| Crystal | Space group | Method | E_form [eV per atom] |
|---|---|---|---|
| C11H12ClNO4 | P-1 | r2SCAN+rVV10 | -0.43 |
| Ba2Cu3ErO7 | Pmmm, orthorhombic | r2SCAN | -2.07 |